Calculated properties

## reaction Al(C2H5)(hfac)* → Al(C2H5)* + hfac* on Al/Cu-terminated η2-CuAl(001) (axes b < c < a), hfac: hexafluoroacetylacetonate
optB88-vdW//rev-vdW-DF2 results
remark: the same calculation in rev-vdW-DF2 missed its lab check; only an estimate, as no saddle converged; further bonds break past the saddle
activation barrier relative to the adsorbed reactant: 1.72 eV

## surface reaction H₂O_ads → OH_ads + H_ads on Ir(211) with 14.6 × 10¹⁴ cm⁻² of preadsorbed F, lateral cell area: 1.09 nm²
optB88-vdW//rev-vdW-DF2 results
remark: the same calculation in rev-vdW-DF2 missed its lab check on clean surfaces' barriers; the layer has a lower arrangement that the search missed; the barrier may be too high, as the path starts above the reactants' lowest state; the layer rearranges into a higher form than its reference, and a lower one may exist
activation barrier relative to the adsorbed reactant: 2.65 eV
E_a,app (from the gas-phase reactant): 0.80 eV
transition-state energy relative to that on the clean surface, both referenced to the gas phase: 0.88 eV